With DFT-r2SCAN, we obtain for rhombohedral InAlO3 (space group R3c) a conduction-band density of states effective mass of 0.32 m₀, a smallest principal value of the conduction-band effective mass tensor of 0.31 m₀, an electron effective mass in the heaviest direction of 0.35 m₀, an interband spacing to the next-higher band at the electron band edge of 2.14 eV, a hole density-of-states effective mass of 7.54 m₀ and a hole effective mass in the lightest direction of 2.45 m₀. Calculations on orthorhombic potassium calcium triiodide (space group Pnma) with r2SCAN+rVV10 yield a conduction-band density of states effective mass of 1.09 m₀, a smallest principal value of the conduction-band effective mass tensor of 0.40 m₀, an electron effective mass in the heaviest direction of 4.88 m₀, an interband spacing to the next-higher band at the electron band edge of 0.08 eV, a hole density-of-states effective mass of 1.71 m₀ and a hole effective mass in the lightest direction of 0.77 m₀. Calculations on Bi2Sn2S5 (space group P-3m1) with r2SCAN+rVV10 yield a conduction-band density of states effective mass of 0.53 m₀, a smallest principal value of the conduction-band effective mass tensor of 0.19 m₀, an electron effective mass in the heaviest direction of 49.18 m₀, an interband spacing to the next-higher band at the electron band edge of 1.11 eV, a hole density-of-states effective mass of 2.19 m₀ and a hole effective mass in the lightest direction of 0.49 m₀. Calculations on Cs2HgPdI6 (space group I4/mmm) with r2SCAN+rVV10 yield a conduction-band density of states effective mass of 1.91 m₀, a smallest principal value of the conduction-band effective mass tensor of 0.18 m₀, an electron effective mass in the heaviest direction of 2.15 m₀, an interband spacing to the next-higher band at the electron band edge of 1.95 eV, a hole density-of-states effective mass of 3.06 m₀ and a hole effective mass in the lightest direction of 0.17 m₀. With DFT-r2SCAN, we obtain for monoclinic CsKO (space group C2/m) a conduction-band density of states effective mass of 0.42 m₀, a smallest principal value of the conduction-band effective mass tensor of 0.38 m₀, an electron effective mass in the heaviest direction of 0.47 m₀, an interband spacing to the next-higher band at the electron band edge of 2.02 eV, a hole density-of-states effective mass of 14.58 m₀ and a hole effective mass in the lightest direction of 3.97 m₀. With DFT-r2SCAN, we obtain for rhombohedral AlBN2 (space group R-3m) a conduction-band density of states effective mass of 1.937 m₀, a smallest principal value of the conduction-band effective mass tensor of 0.575 m₀, an electron effective mass in the heaviest direction of 0.819 m₀, a smallest direct gap between the first and second conduction bands near the band edge of 4.09 eV, a hole density-of-states effective mass of 3.246 m₀ and a hole effective mass in the lightest direction of 1.097 m₀. With r2SCAN+rVV10, we obtain for tetragonal TlGe2IBr4 (space group I4/mcm) a conduction-band density of states effective mass of 0.69 m₀, a smallest principal value of the conduction-band effective mass tensor of 0.16 m₀, an electron effective mass in the heaviest direction of 36.05 m₀, an interband spacing to the next-higher band at the electron band edge of 0.96 eV, a hole density-of-states effective mass of 3.34 m₀ and a hole effective mass in the lightest direction of 1.10 m₀. With DFT-r2SCAN, we obtain for WSi2N4 (space group P63/mmc) a conduction-band density of states effective mass of 1.97 m₀, a smallest principal value of the conduction-band effective mass tensor of 0.34 m₀, an interband spacing to the next-higher band at the electron band edge of 0.00 eV, a hole density-of-states effective mass of 1.01 m₀, a hole effective mass in the lightest direction of 0.89 m₀ and a hole effective mass in the heaviest direction of 1.41 m₀.